Computed values

When Ag2MnGeS4 [I-4] (spins up-up-down) is calculated with rVV10, the magnetic moment is 0.21 μB/atom.
We ran PBEsol on IrCo2 [P-3m1] (under biaxial strain of +2.4% in the (0001) plane) and found that its magnetic moment is 0.00 μB/atom.
We ran PBEsol on WCo4Rh4 [Cm] (under biaxial strain of +2% in the (100) plane) and found that its magnetic moment is 0.67 μB/atom.
We ran r2SCAN on RbIrF6 [R-3m] (cell parameters taken from KIrF6) and found that its magnetic moment is 0.25 μB/atom.